Computed values

compound & case & method & remark & d$_{TS}$(N-H), breaking bond [Å] & imaginary frequency of the transition state (magnitude, rigid slab) [cm⁻¹] & q$_{ads}$(TS), net Bader charge [e] & ZPE correction to the forward barrier [eV] \\
\hline
MoO(NH$_{3}$)Cl$_{4}$* dissociation to MoO(NH$_{2}$)Cl$_{4}$* and H* on the Mo/N termination of β-Mo$_{2}$N(001) & - & rev-vdW-DF2 & a much lower path may exist & 1.40 & 1409 & -1.92 & -0.16 \\
NH$_{3}$(ads) → NH$_{2}$(ads) + H(ads) on Ru(0001) at a CH$_{2}$CHCHCH$_{2}$ precoverage of 2.0 nm⁻² & 1.02 nm² of surface per periodic cell & rev-vdW-DF2 & - & 1.53 & 1079 & -0.31 & -0.26 \\